Formula; Case; Theory; Result
NH3 adsorbed on hydroxylated monoclinic HfO2(001), with 7.6 bridging OH per nm²; coverage 0.95 per nm², intact; r2SCAN+rVV10; "net Bader charge of the adsorbate 0.08 e; adsorbate-induced shift of the vacuum level -0.65 eV"
Si₂H₆ coadsorbed with a pre-existing Cp adlayer (1.9 per nm²) on Ni/Si-terminated NiSi(111); A = 1.54 nm²; rev-vdW-DF2; "net Bader charge of the adsorbate -0.06 e; adsorbate-induced work function change 0.10 eV; ω_max of the adsorbate (harmonic) 2164 cm^-1"